DFT results

According to r2SCAN with spin–orbit coupling, TlZr2C MAX phase (remark: The undoped crystal's own electrons and holes change the coefficient by 10 μV/K or more up to 10²¹ per cm³ at 300 K, up to 10²¹ at 600 K and up to 10²¹ at 900 K, and the second set's often at heavier doping and lower temperature too. Those values hang on the overlap, and on giving electrons and holes the same relaxation time. r2SCAN can close a real gap. HSE06 gives these bands no gap) has a undoped carriers of each sign (300 K) of 7.6e+21 per cm³, a undoped carriers of each sign (600 K) of 7.6e+21 per cm³ and a undoped carriers of each sign (900 K) of 7.6e+21 per cm³.

According to r2SCAN with spin–orbit coupling, Ba2SiN2 (#64) (remark: The undoped crystal's own electrons and holes change the coefficient by 10 μV/K or more up to 10²⁰ per cm³ at 300 K, up to 10²⁰ at 600 K and up to 10²¹ at 900 K, and the second set's often at heavier doping and lower temperature too. Those values, of which some even have their sign reversed, hang on the overlap, and on giving electrons and holes the same relaxation time. r2SCAN can close a real gap) has a undoped carriers of each sign (300 K) of 4.9e+19 per cm³, a undoped carriers of each sign (600 K) of 1.4e+20 per cm³ and a undoped carriers of each sign (900 K) of 2.4e+20 per cm³.

According to r2SCAN with spin–orbit coupling, CuAu-ordered GaAs0.5P0.5 has a undoped carriers of each sign (900 K) of 6.4e+15 per cm³.

According to HSE06 with spin–orbit coupling, Mo2RuSe4 (#2) has a undoped carriers of each sign (600 K) of 1.6e+16 per cm³ and a undoped carriers of each sign (900 K) of 5.9e+17 per cm³.

At the HSE06 with spin–orbit coupling level, Ag5AsSe4 (#1) shows a undoped carriers of each sign (900 K) of 9e+15 per cm³.

According to HSE06 with spin–orbit coupling, Sc2S3 (#70) has a undoped carriers of each sign (900 K) of 6e+14 per cm³.

According to r2SCAN with spin–orbit coupling, MgCdSn2As4 (I-4) (remark: The undoped crystal's own electrons and holes change the coefficient by 10 μV/K or more up to 10¹⁸ per cm³ at 600 K and up to 10¹⁹ at 900 K, and the second set's often at heavier doping and lower temperature too. Those values, of which some even have their sign reversed, hang on the gap, and on giving electrons and holes the same relaxation time. r2SCAN usually makes a gap too narrow. HSE06 gives these bands a gap of 0.80 eV) has a undoped carriers of each sign (300 K) of 1.2e+14 per cm³, a undoped carriers of each sign (600 K) of 5.7e+16 per cm³ and a undoped carriers of each sign (900 K) of 6.3e+17 per cm³.

According to r2SCAN with spin–orbit coupling, Rh3TmC (#221) (remark: The undoped crystal's own electrons and holes change the coefficient by 10 μV/K or more up to 10²⁰ per cm³ at 300 K, up to 10²¹ at 600 K and up to 10²¹ at 900 K, and the second set's often at heavier doping and lower temperature too. Those values, of which some even have their sign reversed, hang on the overlap, and on giving electrons and holes the same relaxation time. r2SCAN can close a real gap. In the DFT code and without spin-orbit coupling, HSE06 gives these bands no gap) has a undoped carriers of each sign (300 K) of 4.8e+20 per cm³, a undoped carriers of each sign (600 K) of 5.3e+20 per cm³ and a undoped carriers of each sign (900 K) of 7e+20 per cm³.

At the r2SCAN with spin–orbit coupling level, L12 Al3Y (#221) (remark: The undoped crystal's own electrons and holes change the coefficient by 10 μV/K or more up to 10²¹ per cm³ at 300 K, up to 10²¹ at 600 K and up to 10²¹ at 900 K, and the second set's often at heavier doping and lower temperature too. Those values, of which some even have their sign reversed, hang on the overlap, and on giving electrons and holes the same relaxation time. r2SCAN can close a real gap. HSE06 gives these bands no gap) shows a undoped carriers of each sign (300 K) of 5.5e+21 per cm³, a undoped carriers of each sign (600 K) of 5.5e+21 per cm³ and a undoped carriers of each sign (900 K) of 5.5e+21 per cm³.

According to r2SCAN with spin–orbit coupling, CuZrSiP (#129) (remark: The undoped crystal's own electrons and holes change the coefficient by 10 μV/K or more up to 10²¹ per cm³ at 300 K, up to 10²¹ at 600 K and up to 10²¹ at 900 K, and the second set's often at heavier doping and lower temperature too. Those values, of which some even have their sign reversed, hang on the overlap, and on giving electrons and holes the same relaxation time. r2SCAN can close a real gap. HSE06 gives these bands no gap) has a undoped carriers of each sign (300 K) of 6.7e+20 per cm³, a undoped carriers of each sign (600 K) of 7.2e+20 per cm³ and a undoped carriers of each sign (900 K) of 8.1e+20 per cm³.

At the HSE06 with spin–orbit coupling level, PdSb2 (#205) shows a undoped carriers of each sign (300 K) of 7.5e+20 per cm³, a undoped carriers of each sign (600 K) of 8.2e+20 per cm³ and a undoped carriers of each sign (900 K) of 9.2e+20 per cm³.

At the HSE06 with spin–orbit coupling level, VAg5S4F2 (#38) shows a undoped carriers of each sign (600 K) of 4.2e+15 per cm³ and a undoped carriers of each sign (900 K) of 3e+17 per cm³.

According to r2SCAN with spin–orbit coupling, Rb4OBr2 (#139) (remark: The undoped crystal's own electrons and holes change the coefficient by 10 μV/K or more up to 10¹⁹ per cm³ at 900 K, and the second set's often at heavier doping and lower temperature too. Those values hang on the gap, and on giving electrons and holes the same relaxation time. r2SCAN usually makes a gap too narrow. HSE06 gives these bands a gap of 1.71 eV) has a undoped carriers of each sign (600 K) of 1.7e+16 per cm³ and a undoped carriers of each sign (900 K) of 5.7e+17 per cm³.

At the HSE06 with spin–orbit coupling level, PdTl2Se2 (#55) shows a undoped carriers of each sign (300 K) of 1.5e+18 per cm³, a undoped carriers of each sign (600 K) of 1.7e+19 per cm³ and a undoped carriers of each sign (900 K) of 5.4e+19 per cm³.

At the r2SCAN with spin–orbit coupling level, GeIrTe (#14) (remark: The undoped crystal's own electrons and holes change the coefficient by 10 μV/K or more up to 10¹⁸ per cm³ at 900 K, and the second set's often at heavier doping and lower temperature too. Those values hang on the gap, and on giving electrons and holes the same relaxation time. r2SCAN usually makes a gap too narrow. HSE06 gives these bands a gap of 1.32 eV) shows a undoped carriers of each sign (600 K) of 9e+15 per cm³ and a undoped carriers of each sign (900 K) of 5.6e+17 per cm³.

According to r2SCAN with spin–orbit coupling, ordered Hg0.5Cd0.5Te (#31) (remark: The undoped crystal's own electrons and holes change the coefficient by 10 μV/K or more up to 10¹⁸ per cm³ at 300 K, up to 10¹⁹ at 600 K and up to 10²⁰ at 900 K, and the second set's often at heavier doping and lower temperature too. Those values, of which some even have their sign reversed, hang on the gap, and on giving electrons and holes the same relaxation time. r2SCAN usually makes a gap too narrow. HSE06 gives these bands a gap of 0.45 eV) has a undoped carriers of each sign (300 K) of 9.7e+16 per cm³, a undoped carriers of each sign (600 K) of 1e+18 per cm³ and a undoped carriers of each sign (900 K) of 3.3e+18 per cm³.